tetragonal LuTaCN [P4/nmm] by LDA => ρ 13.73 g/cc, D(E_F) 0.25 per eV per atom
cubic LaLuHg2 [Fm-3m] by PBE => ρ 10.79 g/cc, E_hull (compound itself excluded from the hull) 22 meV/atom, cohesive energy (E_coh) 2.65 eV atom⁻¹, D(E_F) 0.93 per eV per atom